| formula | system | method | remark | result |
|---|---|---|---|---|
| H-passivated Si(001)-(2×1) with −1.5% biaxial in-plane strain | reaction Ge2H6(g) + H* → GeH3* + GeH4(g) (exchange with a surface group; the molecule's Ge atom gives one of its own H atoms to the leaving group, and takes the surface's) at a surface Si atom, 2.29 nm² surface cell | ωB97M-V//r²SCAN+rVV10 | not checked against measurements | E_a from the adsorbed state 1.91 eV; apparent activation energy (TS relative to the separated reactants) 1.45 eV; activation energy of the reverse reaction starting from the adsorbed products 1.81 eV; ΔE‡_overall, largest rise from any state to a subsequent one, desorption step included 1.91 eV |
| clean monoclinic ZrO2(-111) substrate after SiCl4 adsorption | coverage 0.75 per nm², reacted: split into SiCl3 (on O and Zr) and Cl (on Zr), 1 Si-Cl bond opened | RPBE-D3//r²SCAN+rVV10 | not checked against measurements; other products may be lower | reactive chemisorption energy, gas-phase reference (negative = exothermic) -2.16 eV |
| 5L MoSe2 (AbA/BcB/AbA/BcB/AbA) | stacking listed bottom to top, anions in uppercase | HSE06 on r²SCAN+rVV10 geometries | not checked against measurements | VB edge position at Γ relative to E_vac on the upper side -5.399 eV; contribution of layer 1 from the bottom to the valence band maximum 6 %; contribution of layer 2 from the bottom to the valence band maximum 27 %; contribution of layer 3 from the bottom to the valence band maximum 36 %; contribution of layer 4 from the bottom to the valence band maximum 27 %; contribution of layer 5 from the bottom to the valence band maximum 6 % |
| gas-phase dissociation MgCl(OMe)⁻ → MgCl⁻ + OCH3 | - | ωB97M-V//ωB97X-D3(BJ) | not checked against measurements | dissociation energy at 0 K 2.99 eV |
| amorphous SiO2 with 4.1 OH per nm² | reaction Mo(CO)6 → Mo(CO)5* + CO at a full inhibitor layer of pivalic acid (bound by tBuCOOH + OH* → C5H9O2* + H2O; 2.8 per nm²), 1.45 nm² cell | r²SCAN+rVV10 | one patch of a glass that a learned potential made; the slab has a lower form | Bader charge on the reacting O atom in the transition state -1.68 e; Bader charge on the reacting Mo atom in the transition state 1.44 e; Bader charge on the reacting C atom in the transition state 1.18 e |
| A-type La2O3 | antimony-on-lanthanum substitution (Sb_{La}), charge -2, on the O site with 4 La at 2.37 to 2.45 Å, atom: Sb with 3 O at 2.17 to 2.30 Å, part of the defect | DFT (r2SCAN) | - | net Bader charge on Sb in the ground state 0.70 e |
| CCHC(C)CHCHCC(a) → CCHCCHCHCC(a) + C(a) on the ruthenium (0001) surface | - | r²SCAN+rVV10//rev-vdW-DF2 | the same calculation in rev-vdW-DF2 missed its lab check | activation energy from the adsorbed reactant 1.32 eV |
| interstitial H in a stack of orthorhombic Hf0.5Zr0.5O2 between W(001) electrodes | 1.4 Å from the electrode's outer plane at interface 1, 7.5×10¹³ per cm² | DFT (r2SCAN) | one site in one model; only its sign was checked against measurements | ΔSBH for electrons (positive = increase in effective work function) 0.00 eV |
| gaseous CuF(OH)⁺ | triplet, cation of: fluoro(hydroxo)copper | ωB97X-D3(BJ) | a ground state's spin is unsure | Cu partial atomic charge (Hirshfeld) 1.01 e; F partial atomic charge (Hirshfeld) -0.27 e; Hirshfeld charge of the hydroxo ligand 0.26 e; Hirshfeld spin population ρ_spin(Cu) 0.83; Hirshfeld spin population ρ_spin(F) 0.22; OH ligand Hirshfeld spin population 0.94 |
| gas-phase reaction CH3C(CH2)NC(CH3)NCCH2 → CH3C(CH2)NCCH2 + CH2CNH | - | ωB97M(2)//PBE0-D3(BJ) | not checked against measurements | heat of reaction, ΔH, at 298 K 125.7 kJ/mol |
| gaseous POBr3⁻ | doublet, anion of: tribromooxophosphorus | ωB97X-D3(BJ) | - | vibrational zero-point energy 0.173 eV; lowest harmonic vibrational frequency 4 cm-1; ω_max (harmonic) 1283 cm-1 |
| amorphous indium-gallium oxide (2:1 In:Ga) | In atom (neighbours O at 2.15, 2.16, 2.22, 2.33, 2.38 and 2.63 Å; H at 1.82 Å; nearest metal Ga at 3.12 Å; 1.82 Å from the defect) at an O vacancy holding one H (charge +1; as H on metal; the missing O was bonded to 2 In and 1 Ga; nearest metals In at 2.0 Å, In at 2.1 Å, Ga at 2.8 Å, In at 3.1 Å and Ga at 3.2 Å) | HSE06 ΔSCF on r²SCAN geometries | not checked against measurements; a learned potential made the glass; includes a lasting rearrangement of the glass; without the cell's charged background, about 0.2 eV higher per unit of positive charge | In 3d core-level shift (CLS) from the mean In binding energy in the pristine film -0.35 eV |